Simulation summary

## C12H8N4O14Pr2 (C2/c)
r²SCAN+rVV10 results
valence band DOS mass: 3.6 m0
Nv at 300 K: 1.7e+20 cm^-3
valence-band separation Ev1 − Ev2: 0.00 eV

## monoclinic Sb4(P2Se6)3 (No. 14)
r²SCAN+rVV10 results
valence band DOS mass: 2.6 m0
Nv at 300 K: 1e+20 cm^-3
valence-band separation Ev1 − Ev2: 0.00 eV

## triclinic LiAl(IO3)4 (No. 2)
r²SCAN+rVV10 results
valence band DOS mass: 6.0 m0
Nv at 300 K: 3.7e+20 cm^-3
valence-band separation Ev1 − Ev2: 0.07 eV

## monoclinic C3H5CuN4S (No. 14)
r²SCAN+rVV10 results
valence band DOS mass: 5.1 m0
Nv at 300 K: 2.9e+20 cm^-3
valence-band separation Ev1 − Ev2: 0.00 eV

## CaN2Br2 (C2/m)
r²SCAN+rVV10 results
valence band DOS mass: 13 m0
Nv at 300 K: 1.2e+21 cm^-3
valence-band separation Ev1 − Ev2: 0.00 eV

## monoclinic Co(O2)F2 (No. 13)
r²SCAN+U+rVV10 results
valence band DOS mass: 31 m0
Nv at 300 K: 4.3e+21 cm^-3
energy separation to the next valence band of the same spin: 0.00 eV

## orthorhombic manganese tetrathiomolybdate (MnMoS4) (No. 35)
r²SCAN+rVV10 results
valence band DOS mass: 1.2 m0
Nv at 300 K: 3.4e+19 cm^-3
energy separation to the next valence band of the same spin: 0.43 eV

## ScInS3 (P21/m)
r²SCAN+rVV10 results
valence band DOS mass: 1.2 m0
Nv at 300 K: 3.2e+19 cm^-3
valence-band separation Ev1 − Ev2: 0.16 eV

## orthorhombic NH4ScF4 (No. 62)
r²SCAN+rVV10 results
valence band DOS mass: 14 m0
Nv at 300 K: 1.3e+21 cm^-3
valence-band separation Ev1 − Ev2: 0.00 eV

## monoclinic AgAsSe3F6 (No. 12)
r²SCAN+rVV10 results
valence band DOS mass: 4.2 m0
Nv at 300 K: 2.2e+20 cm^-3
valence-band separation Ev1 − Ev2: 0.04 eV

## monoclinic PbIn2I2Br2 (No. 12)
r²SCAN+rVV10 results
valence band DOS mass: 2.4 m0
Nv at 300 K: 9.1e+19 cm^-3
valence-band separation Ev1 − Ev2: 0.61 eV

## triclinic NbSe2Cl2 (No. 2)
r²SCAN+rVV10 results
valence band DOS mass: 4.7 m0
Nv at 300 K: 2.5e+20 cm^-3
valence-band separation Ev1 − Ev2: 0.80 eV

## monoclinic AuRhCl4 (No. 15)
r²SCAN+rVV10 results
valence band DOS mass: 13 m0
Nv at 300 K: 1.2e+21 cm^-3
valence-band separation Ev1 − Ev2: 0.00 eV

## monoclinic CeZrSe4 (No. 12)
r²SCAN+rVV10 results
valence band DOS mass: 2.8 m0
Nv at 300 K: 1.2e+20 cm^-3
valence-band separation Ev1 − Ev2: 0.20 eV

## orthorhombic cadmium iodate (Cd(IO3)2) (No. 19)
r²SCAN+rVV10 results
valence band DOS mass: 7.9 m0
Nv at 300 K: 5.6e+20 cm^-3
valence-band separation Ev1 − Ev2: 0.00 eV

## monoclinic Sc2PuCl6 (No. 12)
r²SCAN+rVV10 results
valence band DOS mass: 2.6 m0
Nv at 300 K: 1.1e+20 cm^-3
energy separation to the next valence band of the same spin: 0.18 eV

## monoclinic C8H6CdClN3O3S (No. 4)
r²SCAN+rVV10 results
valence band DOS mass: 5.2 m0
Nv at 300 K: 3e+20 cm^-3
valence-band separation Ev1 − Ev2: 0.06 eV

## monoclinic InAlS3 (No. 11)
r²SCAN+rVV10 results
valence band DOS mass: 4.0 m0
Nv at 300 K: 2e+20 cm^-3
valence-band separation Ev1 − Ev2: 0.01 eV

## triclinic C6H6CoNO3P (No. 2)
r²SCAN+rVV10 results
valence band DOS mass: 12 m0
Nv at 300 K: 1e+21 cm^-3
energy separation to the next valence band of the same spin: 0.16 eV

## orthorhombic indium monofluoride (InF) (No. 57)
r²SCAN+rVV10 results
valence band DOS mass: 0.51 m0
Nv at 300 K: 9.1e+18 cm^-3
valence-band separation Ev1 − Ev2: 1.12 eV

## triclinic CaSc2I6 (No. 2)
r²SCAN+rVV10 results
valence band DOS mass: 7.6 m0
Nv at 300 K: 5.2e+20 cm^-3
energy separation to the next valence band of the same spin: 0.11 eV

## Cd5MnBr12 (C2/m)
r²SCAN+U+rVV10 results
valence band DOS mass: 9.1 m0
Nv at 300 K: 6.9e+20 cm^-3
energy separation to the next valence band of the same spin: 0.00 eV

## triclinic (NH4)2Zn2P6O18·8H2O (No. 2)
r²SCAN+rVV10 results
valence band DOS mass: 6.8 m0
Nv at 300 K: 4.4e+20 cm^-3
valence-band separation Ev1 − Ev2: 0.06 eV

## NpI3 (Cmcm)
r²SCAN+rVV10 results
valence band DOS mass: 2.8 m0
Nv at 300 K: 1.2e+20 cm^-3
energy separation to the next valence band of the same spin: 0.01 eV

## CeOBr2 (P21/m)
r²SCAN+rVV10 results
valence band DOS mass: 8.7 m0
Nv at 300 K: 6.4e+20 cm^-3
valence-band separation Ev1 − Ev2: 0.00 eV

## alpha-Zr(HPO4)2·H2O
r²SCAN+rVV10 results
valence band DOS mass: 9.9 m0
Nv at 300 K: 7.8e+20 cm^-3
valence-band separation Ev1 − Ev2: 0.00 eV

## GaSF (Pmn21)
r²SCAN+rVV10 results
valence band DOS mass: 6.7 m0
Nv at 300 K: 4.4e+20 cm^-3
valence-band separation Ev1 − Ev2: 0.10 eV

## Zn2BrCl3 (Pmm2)
r²SCAN+rVV10 results
valence band DOS mass: 3.8 m0
Nv at 300 K: 1.9e+20 cm^-3
valence-band separation Ev1 − Ev2: 0.74 eV

## monoclinic HoICl2 (No. 12)
r²SCAN+rVV10 results
valence band DOS mass: 11 m0
Nv at 300 K: 9.7e+20 cm^-3
valence-band separation Ev1 − Ev2: 0.02 eV

## orthorhombic GaSBr (No. 31)
r²SCAN+rVV10 results
valence band DOS mass: 2.2 m0
Nv at 300 K: 8e+19 cm^-3
valence-band separation Ev1 − Ev2: 0.26 eV

## AgSeH (Aem2)
r²SCAN+rVV10 results
valence band DOS mass: 0.52 m0
Nv at 300 K: 9.4e+18 cm^-3
valence-band separation Ev1 − Ev2: 1.59 eV

## monoclinic AgBSe2 (No. 15)
r²SCAN+rVV10 results
valence band DOS mass: 1.2 m0
Nv at 300 K: 3.5e+19 cm^-3
valence-band separation Ev1 − Ev2: 0.74 eV